6-layer stack of InSe in AbbA BccB CaaC AbbA BccB CaaC stacking, sites lettered from the bottom, anions in capitals
functional: r²SCAN+rVV10
remark: not checked against measurements
CBM weight on layer 5 from the bottom: 18 %
CBM weight on layer 6 from the bottom: 11 %